Relaxed structures from a DFT study of interstitial O near the interface of Al2O3 on Si(001)

They can include metastable forms and reference structures, such as a clean host or a free molecule. Learned potentials proposed many of the starting structures, and made any amorphous part.

A periodic cell (Al54H4O94Si104, charge -2), relaxed in r2SCAN:
256
Lattice="10.8885 0 0 0 10.8885 0 0.0498 0.3116 31.9149" pbc="T T T"
O 1.344 4.222 0.082
O 3.925 7.146 0.114
O 9.421 1.572 0.273
Si 0.135 5.286 0.518
Si 5.011 5.973 0.519
Si 5.954 10.422 0.496
Si 10.563 0.483 0.628
Si 8.176 2.596 0.627
Si 2.473 3.181 0.694
Si 7.679 8.758 0.673
Si 2.924 8.292 0.752
Si 1.289 6.95 1.817
Si 6.7 1.353 1.9
Si 1.336 1.54 1.931
Si 9.451 4.181 1.884
Si 6.711 6.99 1.862
Si 9.462 9.684 1.873
Si 4.019 4.359 1.961
Si 4.245 9.69 2.011
Si 2.755 0.166 3.225
Si 5.384 2.856 3.188
Si 8.119 5.605 3.179
Si 10.845 8.302 3.191
Si 8.14 0.143 3.321
Si 10.817 2.868 3.304
Si 2.631 5.662 3.309
Si 5.47 8.288 3.393
Si 4.047 1.545 4.622
Si 1.307 4.245 4.641
Si 6.775 4.219 4.552
Si 9.478 6.96 4.582
Si 1.35 9.672 4.551
Si 9.497 1.504 4.668
Si 4.035 6.96 4.675
Si 6.828 9.659 4.708
Si 10.893 0.131 5.958
Si 5.424 0.17 5.987
Si 2.684 2.884 5.989
Si 8.129 2.891 5.974
Si 5.424 5.567 5.957
Si 10.842 5.612 5.977
Si 2.685 8.341 5.984
Si 8.179 8.295 6.028
Si 1.342 1.496 7.344
Si 4.072 4.228 7.332
Si 9.498 4.239 7.343
Si 6.786 6.923 7.343
Si 1.34 6.965 7.343
Si 4.059 9.684 7.343
Si 9.554 9.673 7.347
Si 6.793 1.523 7.355
Si 2.704 0.141 8.711
Si 8.184 0.15 8.694
Si 5.429 2.888 8.702
Si 10.861 2.86 8.696
Si 2.725 5.595 8.687
Si 8.156 5.59 8.717
Si 5.431 8.308 8.692
Si 10.896 8.328 8.716
Si 4.078 1.508 10.036
Si 1.356 4.226 10.032
Si 6.823 9.664 10.041
Si 9.525 1.499 10.1
Si 6.806 4.225 10.077
Si 4.092 6.937 10.074
Si 9.523 6.978 10.053
Si 1.357 9.669 10.101
Si 5.482 0.176 11.366
Si 2.706 2.845 11.385
Si 10.895 5.612 11.373
Si 2.727 8.289 11.432
Si 8.174 8.318 11.44
Si 10.884 0.133 11.484
Si 8.141 2.855 11.451
Si 5.498 5.609 11.451
Si 4.124 4.168 12.696
Si 9.518 4.282 12.717
Si 4.155 9.681 12.681
Si 1.383 1.508 12.815
Si 6.798 1.473 12.84
Si 1.35 6.921 12.79
Si 6.877 6.96 12.861
Si 9.493 9.667 12.86
Si 2.791 5.507 14.021
Si 10.835 2.936 14.063
Si 5.511 8.424 14.109
Si 2.831 10.979 14.078
Si 5.413 2.849 14.164
Si 8.255 5.564 14.233
Si 10.854 8.262 14.179
Si 8.131 0.143 14.278
Si 4.123 6.973 15.251
Si 1.433 4.165 15.394
Si 1.405 9.665 15.387
Si 9.491 1.653 15.514
Si 6.799 4.182 15.517
Si 4.094 1.451 15.575
Si 9.598 6.914 15.702
Si 6.766 9.674 15.728
Si 0.426 0.589 16.451
Si 2.154 2.249 16.601
Si 5.671 5.9 16.617
Si 2.651 8.126 16.627
Si 0.512 5.766 16.805
Si 7.954 2.742 17.025
Si 7.987 8.09 17.032
Si 5.617 0.426 17.112
O 6.863 6.886 17.227
O 1.567 6.99 17.176
O 7.006 1.368 17.498
H 4.869 5.364 17.729
O 3.594 8.733 17.772
H 0.094 0.291 17.868
O 0.433 4.991 18.241
O 2.243 2.314 18.253
O 8.294 3.389 18.427
O 8.561 8.74 18.391
O 5.231 0.373 18.732
Al 1.099 3.607 19.325
O 1.57 10.026 19.281
Al 1.743 0.839 19.359
Al 7.121 0.895 19.404
Al 3.821 8.282 19.432
O 5.534 7.683 19.456
O 8.876 0.608 19.617
O 2.552 4.647 19.562
O 5.365 4.769 19.701
O 0.464 2.001 19.78
O 7.949 5.671 19.769
Al 1.245 6.035 19.783
Al 6.268 6.174 19.94
Al 8.715 9.645 19.938
O 10.761 7.206 20.043
O 2.336 7.467 19.979
Al 7.742 3.803 20.192
O 6.7 2.294 20.312
Al 0.937 8.765 20.348
O 6.955 10.169 20.275
O 3.05 1.014 20.537
Al 4.607 11.071 20.469
Al 3.949 4.422 20.573
Al 9.155 6.677 20.617
Al 9.895 1.607 20.692
O 0.407 4.69 20.658
O 4.371 9.374 20.724
O 10.255 9.622 20.817
O 9.241 3.207 21.001
Al 6.109 8.659 20.976
O 8.153 8.152 21.061
O 4.271 3.042 21.614
O 6.073 6.761 21.655
O 6.889 4.178 21.883
O 5.382 0.764 21.966
O 3.415 5.49 21.999
O 10.636 0.898 22.137
Al 3.007 1.885 22.085
Al 6.035 2.573 22.076
Al 10.265 4.386 22.073
O 9.078 5.747 22.126
O 1.468 9.134 22.105
O 1.682 3.064 22.371
Al 10.76 9.987 22.544
Al 4.708 6.449 22.704
O 6.332 9.174 22.737
Al 8.262 8.442 22.873
O 7.508 1.73 23.013
Al 2.16 4.651 22.976
Al 7.349 5.514 22.991
Al 6.796 10.961 23.003
O 0.683 5.558 23.084
O 10.055 8.266 23.191
O 2.24 0.849 23.278
O 4.081 7.941 23.278
Al 0.61 1.894 23.415
O 10.17 3.148 23.438
Al 2.51 8.71 23.426
O 8.461 10.186 23.375
O 5.566 5.537 23.898
O 7.669 7.116 23.866
O 5.372 2.735 23.979
Al 8.52 2.79 23.993
Al 0.089 6.966 23.988
O 8.086 4.485 24.276
Al 5.067 9.166 24.289
O 0.095 10.555 24.313
O 3.02 4.161 24.447
O 5.81 10.819 24.533
O 1.563 7.785 24.607
Al 4.805 4.218 24.686
O 3.278 9.733 24.697
Al 9.373 10.141 24.926
Al 2.123 0.345 25.023
Al 5.094 1.405 25.085
O 1.055 2.055 25.241
O 10.342 6.209 25.431
O 3.44 1.508 25.576
Al 7.441 7.564 25.557
O 8.594 2.432 25.717
Al 8.97 5.109 25.652
O 5.82 8.289 25.671
Al 2.405 3.088 25.832
O 8.734 8.723 25.781
Al 2.114 8.38 26.245
O 8.731 11.044 26.309
O 7.732 6.058 26.446
O 4.63 4.312 26.463
O 1.554 10.161 26.47
O 5.906 1.912 26.559
O 1.955 4.867 26.729
O 3.589 7.398 26.759
O 10.007 4.336 26.89
Al 7.512 1.313 26.959
Al 0.337 5.776 27.049
Al 3.6 5.673 27.123
Al 9.622 2.677 27.153
O 0.947 7.517 27.297
Al 8.306 9.646 27.417
Al 5.314 8.087 27.475
O 2.888 2.792 27.636
Al 4.898 2.821 27.719
Al 0.462 10.792 27.705
O 7.289 8.246 27.852
O 10.75 1.567 28.027
O 10.038 9.646 28.067
O 7.085 10.863 28.132
O 8.167 2.437 28.164
O 5.694 6.448 28.22
Al 7.703 6.537 28.176
O 9.574 6.78 28.441
O 4.724 9.394 28.403
Al 10.739 8.07 28.594
Al 2.013 4.17 28.669
O 4.497 1.319 28.807
O 0.615 5.191 28.805
Al 2.772 1.495 28.886
O 5.864 3.682 28.938
O 3.501 5.13 28.86
O 1.779 10.933 28.973
Al 5.55 10.737 29.078
O 8.018 5.202 29.304
Al 5.206 5.256 29.418
Al 7.669 3.485 29.509
Al 9.874 5.274 29.614
O 1.692 2.693 29.734
Al 10.89 2.124 29.809
O 9.78 3.445 29.864
O 0.562 8.558 30.048
Al 1.287 10.019 30.436
O 5.728 10.865 30.833
O 0.208 0.581 30.925
O 5.513 5.623 31.057
O 7.408 3.18 31.203
O 10.227 6.032 31.158
H 8.123 8.677 31.202
H 3.325 2.867 31.525
O 2.447 9.752 31.654

A periodic cell (Al54H4O94Si104, charge -2), relaxed in r2SCAN:
256
Lattice="10.8885 0 0 0 10.8885 0 0.0498 0.3116 31.9149" pbc="T T T"
O 1.37 4.225 0.103
O 3.958 7.158 0.149
O 9.503 1.66 0.21
Si 0.15 5.287 0.517
Si 5.047 5.99 0.542
Si 5.989 10.45 0.463
Si 10.599 0.533 0.663
Si 8.263 2.653 0.712
Si 2.5 3.192 0.727
Si 2.952 8.313 0.746
Si 7.709 8.778 0.66
Si 1.309 6.969 1.804
Si 6.756 1.357 1.9
Si 6.752 7.012 1.868
Si 9.479 9.718 1.873
Si 1.361 1.571 1.984
Si 9.521 4.211 1.961
Si 4.055 4.373 1.977
Si 4.275 9.723 1.994
Si 2.79 0.18 3.239
Si 5.428 2.865 3.187
Si 8.148 5.632 3.206
Si 10.87 8.325 3.183
Si 8.164 0.15 3.341
Si 2.655 5.684 3.309
Si 10.86 2.888 3.368
Si 5.493 8.312 3.385
Si 4.085 1.56 4.628
Si 6.801 4.233 4.562
Si 9.509 6.988 4.593
Si 1.375 9.684 4.555
Si 9.517 1.513 4.692
Si 1.352 4.273 4.67
Si 4.059 6.981 4.673
Si 6.848 9.667 4.719
Si 0.029 0.137 5.969
Si 5.448 0.181 5.996
Si 2.721 2.896 6.001
Si 8.148 2.903 5.989
Si 5.443 5.581 5.959
Si 10.868 5.633 5.989
Si 8.2 8.307 6.039
Si 2.707 8.352 5.989
Si 1.367 1.506 7.347
Si 4.099 4.241 7.344
Si 9.522 4.253 7.349
Si 6.807 6.931 7.348
Si 4.079 9.694 7.349
Si 6.812 1.532 7.366
Si 1.363 6.979 7.353
Si 9.575 9.682 7.358
Si 2.721 0.147 8.716
Si 8.202 0.156 8.701
Si 5.447 2.895 8.712
Si 10.882 2.867 8.699
Si 2.742 5.601 8.694
Si 8.173 5.595 8.722
Si 0.024 8.334 8.724
Si 5.448 8.313 8.695
Si 4.093 1.512 10.042
Si 1.373 4.231 10.037
Si 6.839 9.667 10.045
Si 9.541 1.507 10.101
Si 6.825 4.229 10.081
Si 4.109 6.941 10.077
Si 9.539 6.981 10.058
Si 1.371 9.676 10.104
Si 5.495 0.176 11.369
Si 2.719 2.846 11.39
Si 10.905 5.611 11.377
Si 2.738 8.29 11.431
Si 8.186 8.317 11.443
Si 10.894 0.136 11.483
Si 8.152 2.854 11.454
Si 5.511 5.609 11.451
Si 4.142 4.165 12.698
Si 9.522 4.281 12.72
Si 4.166 9.679 12.679
Si 1.387 1.51 12.814
Si 6.809 1.471 12.844
Si 1.362 6.921 12.788
Si 6.887 6.956 12.862
Si 9.501 9.669 12.858
Si 2.802 5.502 14.013
Si 10.83 2.929 14.064
Si 5.516 8.415 14.107
Si 2.837 10.979 14.066
Si 5.426 2.845 14.173
Si 8.254 5.555 14.238
Si 10.86 8.26 14.171
Si 8.133 11.022 14.281
Si 4.134 6.96 15.252
Si 1.437 4.162 15.375
Si 1.415 9.662 15.37
Si 9.486 1.643 15.521
Si 6.809 4.168 15.542
Si 4.093 1.445 15.569
Si 9.596 6.914 15.689
Si 6.759 9.664 15.727
Si 0.433 0.581 16.43
Si 2.152 2.246 16.586
Si 5.672 5.886 16.635
Si 2.659 8.125 16.61
Si 0.517 5.774 16.77
Si 7.98 8.076 17.023
Si 5.594 0.408 17.111
Si 7.95 2.706 17.051
O 1.565 6.998 17.143
O 6.863 6.87 17.244
O 6.973 1.355 17.51
H 0.102 0.269 17.844
H 4.873 5.359 17.757
O 3.601 8.712 17.766
O 2.229 2.311 18.24
O 0.453 4.992 18.202
O 8.546 8.722 18.38
O 8.309 3.338 18.462
O 5.192 0.342 18.731
O 1.528 9.996 19.246
Al 1.651 0.815 19.32
Al 1.093 3.589 19.264
Al 7.051 0.844 19.43
Al 3.791 8.23 19.419
O 5.495 7.614 19.485
O 8.812 0.574 19.606
O 2.541 4.633 19.566
O 0.366 2.011 19.665
O 5.43 4.688 19.781
O 7.947 5.603 19.822
Al 1.214 6.006 19.764
Al 8.676 9.596 19.938
Al 6.279 6.142 19.976
O 2.303 7.435 19.957
O 10.74 7.166 20.053
Al 7.67 3.758 20.168
O 6.615 2.273 20.294
Al 0.908 8.74 20.337
O 6.925 10.109 20.278
Al 4.477 11.033 20.439
O 2.938 1.003 20.517
Al 9.861 1.569 20.638
Al 3.939 4.396 20.571
O 0.332 4.634 20.578
Al 9.162 6.609 20.673
O 4.321 9.334 20.693
O 10.222 9.583 20.778
Al 6.066 8.629 20.98
O 9.107 3.101 21.144
O 8.134 8.085 21.065
O 4.201 2.999 21.6
O 6.084 6.685 21.689
O 5.279 0.699 21.914
O 10.683 0.879 22.015
O 6.97 4.048 22.009
O 3.441 5.459 21.989
Al 2.898 1.87 22.073
Al 5.906 2.475 22.066
O 1.44 9.153 22.082
Al 10.48 4.426 22.155
O 9.135 5.668 22.178
O 1.625 3.083 22.379
Al 10.708 9.977 22.498
Al 4.694 6.44 22.723
O 6.258 9.124 22.724
O 7.421 1.638 22.874
Al 8.276 8.402 22.882
Al 6.726 10.896 22.93
Al 8.384 3.084 23.013
Al 2.226 4.617 23.005
O 0.771 5.577 23.041
Al 7.315 5.533 23.11
O 10.062 8.23 23.16
O 8.426 10.171 23.216
O 2.233 0.83 23.3
O 4.016 7.921 23.255
O 10.147 3.117 23.399
Al 2.452 8.705 23.42
Al 0.493 1.756 23.497
O 5.555 5.526 23.911
O 7.672 7.115 23.896
O 5.35 2.708 23.952
Al 10.908 6.899 24.024
O 8.045 4.362 24.243
O 10.84 10.745 24.208
Al 5.037 9.137 24.273
O 3.058 4.153 24.472
O 5.777 10.801 24.491
O 1.483 7.8 24.596
Al 4.848 4.191 24.718
O 3.246 9.706 24.712
Al 9.24 10.334 24.814
Al 2.233 0.409 25.061
Al 5.181 1.41 25.123
O 1.121 2.037 25.252
O 10.312 5.956 25.376
O 3.522 1.534 25.634
Al 7.498 7.563 25.626
O 5.795 8.233 25.603
O 8.721 8.859 25.64
Al 8.879 4.678 25.808
Al 2.398 3.114 25.854
O 8.563 0.365 26.126
Al 2.056 8.449 26.205
O 8.607 2.923 26.352
O 7.772 5.993 26.439
O 1.514 10.242 26.428
O 4.633 4.394 26.48
O 5.955 2.037 26.572
O 1.915 4.893 26.701
O 3.529 7.455 26.737
Al 0.334 5.834 27.012
Al 7.601 1.565 27.065
Al 3.519 5.728 27.061
O 0.819 7.605 27.203
O 9.982 4.593 27.319
Al 8.256 9.779 27.253
Al 5.32 8.138 27.402
O 2.897 2.879 27.649
O 7.31 8.27 27.598
Al 4.873 2.895 27.704
Al 0.424 10.913 27.669
Al 9.515 3.016 27.928
O 9.979 9.766 27.929
Al 7.696 6.558 28.15
O 7.101 10.918 28.068
O 10.694 1.614 28.175
O 5.733 6.566 28.259
O 4.769 9.442 28.361
Al 10.65 8.197 28.526
O 9.449 6.96 28.602
O 7.978 2.372 28.651
Al 1.988 4.289 28.722
O 4.53 1.367 28.776
O 3.446 5.297 28.819
Al 2.813 1.565 28.875
O 0.728 5.468 28.881
O 1.794 11.022 28.939
O 5.665 3.799 29.024
Al 5.597 10.793 29.027
O 8.005 5.186 29.281
Al 5.096 5.432 29.415
Al 9.903 5.381 29.538
O 10.012 3.513 29.709
Al 7.329 3.617 29.675
O 1.792 2.769 29.778
Al 0.138 2.126 29.909
O 0.517 8.691 29.956
Al 1.349 10.068 30.392
O 5.767 10.915 30.802
O 0.33 0.618 31.001
O 5.513 5.67 31.054
O 10.189 5.983 31.187
H 8.167 8.682 31.2
O 7.444 3.413 31.377
H 3.354 2.842 31.584
O 2.509 9.727 31.591

A periodic cell (Al54H4O94Si104), relaxed in r2SCAN:
256
Lattice="10.8885 0 0 0 10.8885 0 0.0498 0.3116 31.9149" pbc="T T T"
O 1.472 4.267 0.008
O 4.038 7.1 0.098
Si 0.251 5.309 0.524
Si 5.114 5.939 0.544
Si 6.014 10.437 0.499
Si 8.37 2.577 0.557
Si 7.74 8.767 0.643
Si 10.701 0.429 0.679
Si 2.568 3.202 0.687
Si 3.034 8.273 0.668
Si 1.391 6.978 1.798
Si 6.867 1.342 1.851
Si 1.429 1.561 1.948
Si 9.575 4.168 1.867
Si 6.807 6.985 1.85
Si 9.497 9.696 1.888
Si 4.107 4.351 1.982
Si 4.299 9.687 1.978
Si 2.84 0.165 3.224
Si 5.513 2.845 3.154
Si 8.21 5.591 3.158
Si 0.036 8.315 3.173
Si 0.009 2.861 3.321
Si 2.708 5.671 3.307
Si 8.207 0.137 3.352
Si 5.529 8.281 3.366
Si 6.858 4.221 4.543
Si 1.418 9.68 4.546
Si 4.152 1.542 4.597
Si 1.383 4.255 4.64
Si 9.559 6.958 4.561
Si 9.567 1.505 4.682
Si 4.105 6.965 4.673
Si 6.873 9.647 4.705
Si 5.492 5.564 5.947
Si 0.071 0.128 5.963
Si 5.485 0.163 5.99
Si 2.768 2.879 5.965
Si 8.192 2.892 5.979
Si 0.019 5.615 5.973
Si 2.746 8.342 5.98
Si 8.24 8.284 6.009
Si 1.411 1.501 7.332
Si 4.133 4.229 7.323
Si 9.558 4.246 7.341
Si 6.845 6.922 7.337
Si 1.396 6.969 7.34
Si 4.11 9.686 7.345
Si 9.604 9.668 7.338
Si 6.848 1.522 7.354
Si 2.752 0.141 8.712
Si 8.232 0.144 8.688
Si 0.03 2.861 8.687
Si 5.476 2.883 8.699
Si 2.775 5.592 8.679
Si 8.205 5.587 8.716
Si 0.051 8.324 8.712
Si 5.48 8.304 8.686
Si 4.119 1.509 10.039
Si 1.401 4.229 10.03
Si 6.864 9.664 10.039
Si 9.568 1.502 10.087
Si 6.847 4.224 10.072
Si 4.133 6.937 10.068
Si 9.564 6.978 10.054
Si 1.391 9.672 10.096
Si 5.518 0.172 11.367
Si 2.74 2.845 11.387
Si 8.174 2.848 11.446
Si 0.04 5.607 11.373
Si 5.531 5.605 11.443
Si 2.757 8.286 11.424
Si 8.206 8.315 11.44
Si 0.022 0.134 11.477
Si 4.158 4.169 12.696
Si 9.539 4.281 12.716
Si 4.178 9.68 12.676
Si 1.397 1.513 12.81
Si 6.826 1.473 12.845
Si 1.376 6.925 12.788
Si 6.899 6.958 12.857
Si 9.513 9.675 12.856
Si 2.817 5.506 14.013
Si 10.838 2.929 14.069
Si 5.522 8.413 14.106
Si 2.845 10.983 14.062
Si 5.44 2.85 14.173
Si 8.265 5.559 14.232
Si 10.87 8.27 14.17
Si 8.14 11.022 14.289
Si 4.142 6.963 15.262
Si 1.443 4.175 15.375
Si 1.426 9.671 15.374
Si 9.49 1.642 15.533
Si 6.817 4.181 15.544
Si 4.085 1.46 15.566
Si 9.587 6.934 15.685
Si 6.747 9.67 15.733
Si 0.448 0.593 16.439
Si 2.157 2.267 16.602
Si 5.673 5.889 16.649
Si 2.668 8.136 16.616
Si 0.516 5.804 16.744
Si 7.958 8.083 17.032
Si 5.558 0.416 17.118
Si 7.937 2.705 17.05
O 1.567 7.016 17.168
O 6.838 6.884 17.305
O 6.936 1.367 17.526
H 4.872 5.35 17.765
O 3.595 8.717 17.794
H 0.128 0.279 17.858
O 0.434 5.031 18.185
O 2.236 2.334 18.268
O 8.51 8.734 18.398
O 8.277 3.326 18.479
O 5.153 0.376 18.762
Al 1.054 3.635 19.241
Al 1.613 0.86 19.319
O 1.524 10.034 19.288
Al 7.001 0.868 19.419
Al 3.734 8.27 19.454
O 8.767 0.592 19.592
O 0.32 2.062 19.634
O 2.497 4.671 19.593
O 5.43 7.611 19.597
Al 1.163 6.058 19.726
O 5.428 4.683 19.826
O 7.928 5.601 19.846
Al 8.646 9.616 19.932
Al 6.267 6.15 20.013
O 2.254 7.477 20.008
Al 7.623 3.769 20.143
O 10.699 7.218 20.07
O 6.574 2.283 20.324
O 6.906 10.143 20.32
Al 0.868 8.785 20.355
Al 4.4 0.206 20.459
O 0.242 4.703 20.536
O 2.841 1.029 20.611
Al 9.817 1.603 20.586
Al 3.907 4.409 20.567
Al 9.145 6.602 20.685
O 4.279 9.39 20.717
O 10.178 9.618 20.798
Al 6.024 8.694 20.976
O 8.109 8.089 21.084
O 9.071 3.124 21.152
O 4.125 3.023 21.647
O 6.138 6.616 21.768
O 5.234 0.723 21.942
O 10.657 0.924 21.968
O 6.936 4.053 22.049
O 3.437 5.494 21.982
Al 2.762 1.952 22.126
Al 5.854 2.494 22.07
Al 10.483 4.417 22.132
O 1.394 9.238 22.124
O 9.103 5.671 22.225
O 1.492 3.192 22.304
Al 10.632 10.037 22.505
Al 4.693 6.437 22.737
O 6.225 9.137 22.733
O 7.394 1.664 22.895
Al 8.253 8.424 22.877
Al 6.692 10.93 22.887
Al 8.331 3.126 22.956
Al 2.195 4.674 22.959
O 0.739 5.624 23.033
Al 7.26 5.574 23.087
O 10.038 8.31 23.2
O 8.376 10.206 23.182
O 4.021 7.913 23.258
O 10.074 3.149 23.434
Al 2.482 8.737 23.376
O 2.073 1.086 23.526
Al 0.339 1.753 23.483
O 7.679 7.147 23.95
O 5.334 2.729 23.965
O 5.528 5.558 23.981
Al 0.056 6.989 23.96
Al 5.044 9.18 24.225
O 10.664 10.924 24.206
O 7.978 4.346 24.305
O 3.019 4.122 24.393
O 3.343 9.863 24.482
O 5.827 10.839 24.518
O 1.541 7.811 24.572
Al 4.78 4.202 24.691
Al 9.07 10.534 24.804
Al 5.135 1.43 25.099
Al 2.331 0.294 25.178
O 10.285 6.127 25.346
O 0.812 2.512 25.517
Al 8.878 5.071 25.598
Al 7.406 7.691 25.636
O 5.716 8.291 25.629
O 3.481 1.631 25.69
O 8.527 9.084 25.653
Al 2.451 3.278 25.933
O 1.044 1.208 26.142
O 8.543 0.65 26.165
Al 1.994 8.251 26.265
O 7.731 6.113 26.438
O 4.462 4.303 26.473
O 1.905 4.973 26.536
O 1.649 9.964 26.453
O 5.894 2.025 26.589
O 3.516 7.408 26.779
O 9.845 4.261 26.865
Al 0.289 5.678 26.933
Al 3.435 5.697 27.124
Al 7.379 1.394 27.206
O 0.781 7.418 27.214
Al 8.264 9.78 27.336
Al 5.218 8.122 27.409
Al 0.48 10.98 27.55
Al 4.751 2.852 27.721
O 7.278 8.305 27.656
O 2.777 2.943 27.798
O 10.014 9.761 27.819
Al 9.675 3.004 28.051
O 7.957 2.684 28.196
Al 7.642 6.606 28.17
O 7.089 10.896 28.227
O 5.669 6.544 28.253
O 10.536 1.512 28.421
Al 10.642 8.176 28.446
O 4.72 9.428 28.38
O 9.441 6.917 28.551
O 0.535 5.184 28.703
O 4.44 1.346 28.788
O 3.339 5.298 28.904
O 1.783 10.97 28.873
Al 2.703 1.546 28.957
O 5.614 3.795 28.975
Al 1.934 4.201 29
Al 5.483 10.755 29.127
O 7.963 5.252 29.311
Al 5.037 5.423 29.444
Al 7.3 3.661 29.558
Al 9.823 5.435 29.636
O 9.889 3.543 29.741
O 1.64 2.67 29.932
O 0.54 8.589 29.871
Al 10.822 2.054 30.185
Al 1.391 9.958 30.311
O 5.731 10.927 30.843
O 0.403 0.421 31.038
O 5.568 5.576 31.054
O 7.519 3.168 31.179
O 10.307 6.05 31.178
H 8.204 8.697 31.173
O 2.628 9.61 31.429
H 3.448 2.896 31.529
O 9.771 1.964 31.89
